* K12(AsO5)(AsO4)3 (space group No. 1): r2SCAN+rVV10 ε_STH − ε_VBM 3.00 eV, stabilisation energy of the self-trapped hole relative to the delocalised hole 1.49 eV
* BiMg3I3 (space group No. 214): r2SCAN+rVV10 density 4.08 g/cm3, cohesive energy (E_coh) 2.54 eV atom⁻¹
* HfGe (space group No. 63): r2SCAN meta-GGA mean E_vac for a set of vacancies 1.23 eV
* Cs6Ag3Ta2SbTe12 (space group No. 9): r2SCAN+rVV10 magnetization M 0.00 μB per atom